{"formula": "second intermediate species formed when an aqueous HF2⁻ ion breaks the silicon–germanium bond of the SiGe model compound Si(GeH3)(OH)2-GeH3", "case": "2 further explicit waters, etchant at 1 mol/L, associative path; at this point: with the bond broken and a new group on the center", "xc": "ωB97M-V/SMD//B3LYP-D4", "partial charge on the central Si from IAO population analysis [e]": 1.61, "IAO-derived partial atomic charge on the Ge being displaced [e]": -0.35, "Wiberg bond index of the newly formed Si–F bond": 0.60}
{"formula": "Si2N2O", "sg": "Cmc21", "case": "Al on Si's site next to B on Si's site, charge +1, spin 3/2, about C1 symmetry, nucleus: N with 2 Si at 1.77 Å and 1 Al at 1.90 Å, 2.99 Å from the atom with the most spin", "xc": "r²SCAN on HSE06 geometries", "remark": "in a test radical the isotropic part was over 25% off the all-electron value", "isotropic hyperfine parameter A_iso of ¹⁴N [MHz]": 12.5, "¹⁴N dipolar HFCC A_dip (A∥ = A_iso + 2A_dip) [MHz]": 10.2}
{"formula": "MgO", "case": "native oxygen interstitial (O(i)), charge +1, C2h symmetry, local vibrational mode: the only one, mainly a stretch of O-O", "xc": "RPBE at r²SCAN's lattice", "remark": "its lab check passed, but had no case like this", "ν_harm [1/cm]": 1077}
{"formula": "protonolysis reaction WCl5F(g) + HF(g) → WCl4F2(g) + HCl(g)", "xc": "ωB97M-V//ωB97X-D3(BJ)", "remark": "this method missed its lab check on activation energies", "activation enthalpy at 298 K relative to the separated reactants on the singlet surface [kJ/mol]": 65.3}
{"formula": "Ge", "case": "defect pair of a substitutional nitrogen atom and a substitutional tin atom (N(Ge)–Sn(Ge)), net magnetization 1 μB (q = 0), 0 μB (q = -1)", "xc": "DD-r²SCAN", "remark": "one vibration describes it poorly; such values missed their lab check", "effective phonon frequency ħΩ for charge state 0 in the 0/-1 configuration coordinate diagram [meV]": 23, "Huang–Rhys S of the final charge state -1 after a vertical transition at the geometry of charge state 0": 8.0, "effective phonon frequency ħΩ for charge state -1 in the 0/-1 configuration coordinate diagram [meV]": 15}
{"formula": "bare Ta(110)", "case": "Cl atom (bonded to Hf, and to Ta of the surface; one of 2 alike) of intact adsorbed HfCl4, coverage 0.81 per nm²", "xc": "r²SCAN ΔSCF on r²SCAN+rVV10 geometries", "remark": "not checked against measurements; partly dissociated, with a bond stretched by over 18%", "Cl 2p3/2 binding energy shift relative to Cl bonded to Hf in gas-phase HfCl4 (work function of the adsorbate-free surface added) [eV]": -1.90, "Cl 2p3/2 BE shift, initial-state part (adsorbate-free surface WF added, reference: Cl bonded to Hf in gas-phase HfCl4) [eV]": 0.68, "Cl 2p3/2 BE shift due to final-state effects, referenced to Cl bound to Hf in HfCl4 vapor (WF of the adsorbate-free surface added to the BE) [eV]": -2.58}
{"formula": "amorphous indium-zinc oxide (2:1 In:Zn)", "case": "In atom (neighbours O at 2.13, 2.15, 2.19 and 2.20 Å; H at 1.74 Å; nearest metal Zn at 3.15 Å; 1.74 Å from the defect) at an O vacancy holding two H (charge 0; as two H on metals; the missing O was bonded to 1 In and 2 Zn; nearest metals Zn at 2.0 Å, In at 2.1 Å, Zn at 2.3 Å, In at 3.4 Å and In at 3.4 Å)", "xc": "LAK ΔSCF on r²SCAN geometries", "remark": "not checked against measurements; a learned potential made the glass", "In 3d binding energy relative to the average for indium in the defect-free film [eV]": 0.00}
{"formula": "cleavage of the Si–O bond by aqueous F⁻ in the SiF3-OSiH3 cluster model of SiO2", "case": "4 additional explicit H₂O, etchant at 1 mol L⁻¹, associative reaction path", "xc": "ωB97M-V/SMD//B3LYP-D4", "remark": "this method missed its lab check; the change with temperature is unreliable", "overall free-energy barrier ΔG‡ (80 °C, largest climb from the reactants or any earlier minimum) [kJ/mol]": 35.7, "log10 of the reaction rate per bond in 1/s from the Eyring equation at 80 °C with 1 M etchant": 7.6}
{"formula": "a Si dangling bond (backed by two Si and one O) near the interface of HfSiO4 on Si(001)", "case": "0.6 Å into the Si from interface 2, the lower (001) face of Si against HfSiO4, total charge 0, reaction: Si-H + HF → Si-F + H2", "xc": "HSE06", "remark": "one path at one site in one model; an end point may not be fully relaxed; more than one step, with one saddle converged; HSE06 and r2SCAN have different tops; not checked against measurements", "reverse activation energy [eV]": 1.63}
{"formula": "cyclo[CH(SiH3)CHCHCHCH] adsorbed on Si-terminated ZrSi2(021) (axes c < a < b)", "xc": "optB88-vdW//rev-vdW-DF2", "remark": "the same calculation in rev-vdW-DF2 missed its lab check on binding energies", "free energy of adsorption with harmonic vibrational contributions at 200 °C and 10 Pa [eV]": 0.04, "free energy of adsorption with harmonic vibrational contributions at 300 °C and 10 Pa [eV]": 0.32, "free energy of adsorption with harmonic vibrational contributions at 400 °C and 10 Pa [eV]": 0.60}
{"formula": "4H-SiC", "sg": "P63mc", "case": "As on Si's site next to Cl on C's site, on the hexagonal site of Si and the quasi-cubic site of C, net spin 0 μB at charge +2 and 1 μB at charge +1, in a metastable form at charge +1", "xc": "DD-r²SCAN", "remark": "other motions may carry the capture; the carrier moves to other atoms on the way, and a lower barrier may exist; such barriers missed their lab check, and real ones can be far lower", "Marcus electron-capture barrier, q = +2 [eV]": 0.06}
{"formula": "monoclinic HfO2", "sg": "P21/c", "case": "La on Hf's site next to interstitial H, in its lowest form at each charge", "xc": "HSE06", "remark": "the supercell may bias an open shell's anisotropy; not checked against measurements", "P_min (q = +1, EF at VBM), lowest principal value of the elastic dipole tensor Pij (P > 0 for expansion) [eV]": 12.5, "intermediate principal double-force moment of the defect (elastic dipole, positive = expansive), charge +1, Fermi level at the top of the valence band [eV]": 20.6, "P_max(q = +1, EF = E_VBM), largest eigenvalue of the elastic dipole tensor (positive = expansion) [eV]": 29.2}